Within DFT-r2SCAN, a (11-20) slab of rhombohedral Li<sub>4</sub>Zn<sub>3</sub>S<sub>5</sub> (space group R3m, rhombohedral) is found to have a surface energy per unit area of 0.53 J m⁻².
A (110) slab of cubic Nb<sub>4</sub>Pt<sub>4</sub>In<sub>3</sub>Ga (space group P-43m, cubic) was studied in r2SCAN+rVV10, where its surface energy per unit area equals 2.37 J m⁻².
Within DFT-r2SCAN, the (10-10) surface of ScNi4Si (space group P63/mmc) (no spin) is found to have a surface energy per unit area of 1.97 J m⁻².
A (100) slab of monoclinic LiHTeO<sub>4</sub> (space group Pc, monoclinic) was studied in r2SCAN+D4 (remark: may be polar), where its surface energy per unit area equals 0.60 J m⁻².
Within DFT-r2SCAN, the (10-10) surface of hexagonal ReB2 (space group P63/mmc) is found to have a surface energy per unit area of 3.38 J m⁻².
A (001) slab of tetragonal RbIr<sub>4</sub>GaAl<sub>2</sub>Ge (space group P4/nmm, tetragonal) was studied in r2SCAN+rVV10, where its surface energy per unit area equals 0.12 J m⁻².
Within DFT-r2SCAN, the (321) surface of Si27As4 (space group I-43m) (remark: perhaps lowered by a distortion) is found to have a surface energy per unit area of 1.53 J m⁻².
Within DFT-r2SCAN, a (011) slab of orthorhombic YCu<sub>6</sub>Au<sub>6</sub> (space group Immm, orthorhombic) is found to have a surface energy per unit area of 1.17 J m⁻².
Within DFT (LDA), a (130) slab of tetragonal Sc<sub>5</sub>Pd<sub>4</sub>Pt<sub>5</sub>ZnSn<sub>4</sub> (space group I-4, tetragonal) is found to have a surface energy per unit area of 1.54 J m⁻².
Within DFT-r2SCAN, a (010) slab of orthorhombic CaTaAsO<sub>6</sub> (space group Pna2<sub>1</sub>, orthorhombic) is found to have a surface energy per unit area of 1.13 J m⁻².
Within r2SCAN+rVV10, a (001) slab of tetragonal LaOBr (space group P4/nmm, tetragonal) is found to have a surface energy per unit area of 0.24 J m⁻².
Within DFT-r2SCAN, a (100) slab of cubic Mg<sub>4</sub>W<sub>13</sub>Ru<sub>12</sub> (space group I-43m, cubic) is found to have a surface energy per unit area of 2.50 J m⁻².
Within DFT-PBEsol, a (101) slab of tetragonal IrPt<sub>3</sub>Si<sub>2</sub> (space group P-4m2, tetragonal) is found to have a surface energy per unit area of 1.96 J m⁻².
A (001) slab of monoclinic TiSi<sub>17</sub>N<sub>24</sub> (space group Pm, monoclinic) was studied in DFT-r2SCAN, where its surface energy per unit area equals 2.08 J m⁻².
Within rev-vdW-DF2, a (100) slab of monoclinic BiGe<sub>5</sub>Se<sub>6</sub> (space group P2<sub>1</sub>/m, monoclinic) is found to have a surface energy per unit area of 0.28 J m⁻².
Within DFT-r2SCAN, a (001) slab of tetragonal K<sub>4</sub>Hf<sub>3</sub>Ti<sub>9</sub>N<sub>16</sub> (space group P4mm, tetragonal) is found to have a surface energy per unit area of 1.28 J m⁻².
Within DFT-r2SCAN, a (023) slab of orthorhombic Mg<sub>2</sub>Ni<sub>3</sub>Pt (space group Cmcm, orthorhombic) is found to have a surface energy per unit area of 1.69 J m⁻².
Within DFT-r2SCAN, the (001) surface of Sm2RuGe (space group Amm2) is found to have a surface energy per unit area of 0.94 J m⁻².
The (110) surface of W2NiRu (space group I4/mmm) (no spin) was studied in DFT-r2SCAN, where its surface energy per unit area equals 3.33 J m⁻².
A (131) slab of orthorhombic Y<sub>3</sub>FeO<sub>6</sub> (space group Cmc2<sub>1</sub>, orthorhombic) was studied in DFT-r2SCAN (remark: may be polar), where its surface energy per unit area equals 1.32 J m⁻².
Within DFT-r2SCAN, the (010) surface of Mn2AlO6 (space group Cmmm) is found to have a surface energy per unit area of 0.56 J m⁻².
Within DFT-r2SCAN, a (11-20) slab of hexagonal Mg<sub>3</sub>Se<sub>2</sub>S (space group P6<sub>3</sub>/mmc, hexagonal) is found to have a surface energy per unit area of 0.67 J m⁻².
A (001) slab of orthorhombic ZnGa<sub>2</sub>SnN<sub>4</sub> (space group Pmn2<sub>1</sub>, orthorhombic) was studied in DFT-r2SCAN (remark: may be polar), where its surface energy per unit area equals 1.88 J m⁻².
The (110) surface of LuCuHfS4 (space group P4122) was studied in DFT-r2SCAN, where its surface energy per unit area equals 0.63 J m⁻².